First-principles data

HFeOSe (Pm, #6) ((010) in-plane biaxial strain of -1%) was studied in r2SCAN, where its total magnetic moment per atom equals 0.06 μB/atom. Sc2SnTe (I-42d) was studied in revM06, where its calculated E_gap equals 2.07 eV. Within revTPSS, NbTaAl2O8 (Cm, #8) ((100) in-plane biaxial strain of -3%, no out-of-plane cell relaxation) is found to have an average electron effective mass of 1.45 m0. GeTiO3 (P4mm, #99) (at 8 GPa) was studied in HSE06, where its average electron effective mass equals 0.36 m0.